First-principles data

Formula  Symmetry  Theory  4d orbital population per Ag atom (occupied states)  Occupied Ag 4d band center relative to the valence band maximum [eV]  5d orbital population per Hg atom (occupied states)  Occupied Hg 5d band center relative to the valence band maximum [eV]  4d orbital population per Pd atom (occupied states)  Occupied Pd 4d band center relative to the valence band maximum [eV]
Ag2HgPdCl6  P-1  r²SCAN+rVV10  9.9  -2.12  9.9  -6.19  8.8  -1.94